YIn6, film with its surfaces parallel to the (100) planes, ≈10 Å thick, In → Sn substitution at the outermost In sites by r2SCAN meta-GGA => density of states within about 0.2 eV of the Fermi level 0.460 states/eV per atom
SnPtSe4 (C2/m), sheet, 1 layer by r²SCAN+rVV10 => electron affinity 4.75 eV
Pt2Pd (1 1 0) surface (I4/mmm), film 5.9 angstroms in thickness by SevenNet-0 (machine-learned potential) => surface energy 1.80 J/m2
Au2Cu2SnSb (1 0 0) surface (I4mm), film 6.2 angstroms in thickness by r²SCAN+D3(BJ)-ATM+SOC => surface energy 1.00 J/m2
CdHg3S2TeSe (Imm2) by Stillinger-Weber (force field) => volume 27.8 Å³/atom
MoCo2Ni (I-4m2) by PBEsol+DMFT => largest lasting moment of a d shell in the paramagnet 0.464 μB, largest instantaneous moment of a d shell 1.780 μB, mass enhancement of the quasiparticles 1.658
CsRb3Ge2Cl6Br2 (Amm2) by GAM => volume 35.4 Å³/atom
Rb2MgHF3 (Immm), (100) surface, 8.1 Å film by DFT-LDA => electron affinity 0.93 eV
Ag7Al3 (P1) by r2SCAN meta-GGA => density of states within about 0.4 eV of the Fermi level 0.249 states/eV per atom
Ti3TaC (C2/m), F_C, 1/6 substitution by SOGGA11 => density of states within about 0.4 eV of the Fermi level 1.110 states/eV per atom
AuCu5 (1 0 0) surface (Cmmm), film 9.2 angstroms in thickness by HSE06 hybrid DFT (remark: doubtful: the k-mesh, or the interpolation on it, may be too coarse) => density of states within about 0.2 eV of the Fermi level 0.313 states/eV per atom
YTi2Al4 (1 0 0) surface (I4/mmm), film 10.3 angstroms in thickness by r2SCAN meta-GGA => density of states within about 0.2 eV of the Fermi level 0.989 states/eV per atom
ScSbSe2Te (Cm) by rVV10 => electron effective mass 0.50 m_e
CoNi3B4 (Pm) by r2SCAN meta-GGA => density 7.372 g/cm³, mean distance to the nearest neighbour 1.943 Å, lattice constant a 3.903 Å, lattice constant b 2.962 Å, lattice constant c 5.421 Å, β of the conventional cell 90.38 °
Li2HfBr6 (P-31m), 2D form, 1-layer-thick film by HSEsol => calculated band gap 4.45 eV
NiVO4 (C2/m) by SevenNet-0 (machine-learned potential) => volume 11.8 Å³/atom